[r2SCAN+rVV10] CrSiO3 (Pmma, #51) (remark: not the ground state): effective mass of electrons = 0.57 m_0